Computed values

TaNb5N6 (C2/m, monoclinic), +2% biaxial strain in the (001) plane, other dimensions held by optB88-vdW -> density of states within about 0.4 eV of the Fermi level 0.407 states/eV per atom
ordered Ge2.5Si0.5N4 (I-4, tetragonal) by PET-OMat-S (machine-learned potential) -> energy of formation -0.21 eV per atom